## α-cristobalite SiO2(101) with a surface Si–CH3 density of 4.9 nm⁻², O atom (in O3; bonded to O, and to Si of the surface) of reacted O3 (turned into CH3O3 (with CH3 from the slab, on Si)), areal coverage of 0.61 per square nanometer
r2SCAN ΔSCF on r2SCAN+rVV10 geometries results
remark: not checked against measurements; other products may be lower
O 1s XPS shift, initial-state part (ref. O bonded to O in O3 gas): -1.99 eV